Simulation summary

orthorhombic IrF$_4$ in Cmce | r²SCAN+rVV10 | computed bandgap energy 0.26 eV